Computed values

(110)-oriented Ti3Ru surface [P4/mmm, #123], 4.3 Å film by WC => electron work function 3.64 eV
La6In2Al [P-62m], (10-10) surface, 7.3 Å film by mBEEF => electron work function 3.02 eV
(11-20)-oriented CaNbO3 surface [R3c, #161], 11.1 Å film by DFT (PBEsol) => electron work function 2.98 eV
HfTi3C2N2 [R3m], (11-20) surface, 7.7 Å film by optB86b-vdW => electron work function 3.64 eV